HISS run on RbGdO2(11-20) (R-3m), d_slab = 7.0 Å finished: net magnetization = 1.75 Bohr magnetons per atom